Simulation summary

Task: estimate the r2SCAN+U result for As2 Co1 O7 Zn1 (P21/c).
Answer: energy above the hull (EAH) 17 meV atom⁻¹ and crystal density 4.78 g/cm³

Q: What does r2SCAN+U give for Ag1 Cu1 Ir1 O4 (Imma)?
A: The average net Bader charge per Ag atom is 0.78 e, the average net Bader charge per Cu atom is 1.17 e, the average net Bader charge per Ir atom is 1.95 e and the average net Bader charge per O atom is -0.98 e.

Q: What does r2SCAN+rVV10 give for Cu1 S1 Sr1 Te2 Y1 (Cmcm)?
A: The 4d orbital population per Y atom (occupied states) is 2.0, the 3d orbital population per Cu atom (occupied states) is 9.8, the barycentre of the filled part of the Cu 3d band referenced to the valence band edge Ev is -2.19 eV, the 5s orbital population per Te atom (occupied states) is 1.8, the barycentre of the filled part of the Te 5s band referenced to the valence band edge Ev is -10.92 eV and the 5p orbital population per Te atom (occupied states) is 4.9.

Q: What does r²SCAN give for L21 Ru2FeSn?
A: The DOS at EF with SOC is 0.47 per eV per atom.

Task: estimate the r2SCAN+rVV10 result for As1 In3 Se4 Zn1 (P1).
Answer: C11 49.8 GPa, C12 30.1 GPa, C13 28.1 GPa, C22 68.7 GPa, C23 17.8 GPa and C33 66.0 GPa

Task: estimate the r²SCAN result for Ge1 Sn3 Sr2 (Imm2).
Answer: heat of formation -0.48 eV atom⁻¹

Task: estimate the r²SCAN result for Ca2 Pd1 Pt2 (Immm).
Answer: orbital-resolved DOS at EF for Ca 3d (eV⁻¹ per Ca atom) 0.16, orbital-resolved DOS at EF for Pd 4d (eV⁻¹ per Pd atom) 0.37 and orbital-resolved DOS at EF for Pt 5d (eV⁻¹ per Pt atom) 0.31

Q: What does r²SCAN give for AgCd2AlO4 (I-42m)?
A: The C11 is 146 GPa, the C12 is 118 GPa, the C13 is 104 GPa, the C33 is 109 GPa, the C44 is 29.3 GPa and the C66 is 34.4 GPa.